Formula; Symmetry; System; Theory; Remark; Result
NiPd5; R32; -; HSE; doubtful: it includes the strain energy of another functional's geometry; E_form -0.1 eV atom⁻¹
orthorhombic dichromium boride; -; (010) surface plane, t_film = 7.3 Å; r²SCAN; -; density of states N(E) averaged over approximately E_F ± 0.2 eV 1.021 states/eV per atom
In5As2Sb3; R-3m; (11-20) surface plane, t_film = 6.1 Å; GGA-PBEsol; -; "mean nearest-neighbour distance 2.836 Å; slab thickness d between the centres of the outermost atoms 5.561 Å; minimum distance between any two atoms 2.720 Å"
Bi2ScSbSe6; Cm; -; r²SCAN-L; -; theoretical minimum direct band gap 1.297 eV
AgYCa2; P4mm; (110) surface plane, t_film = 5.2 Å; optB88-vdW; -; density of states N(E) averaged over approximately E_F ± 0.2 eV 1.020 states/eV per atom
Mg3Ga; P-6m2; (11-20) surface, 6.4 Å film; DFT-LDA; doubtful: it includes the strain energy of another functional's geometry; surface energy σ 0.8 J/m^2
LuSbO4; P4/nbm; -; WC; -; direction-averaged hole mass m_h (harmonic mean) 2.579 m₀
Sr4In2Ga; R-3m; -; r²SCAN; -; density of states N(E) averaged over approximately E_F ± 0.2 eV 0.880 states/eV per atom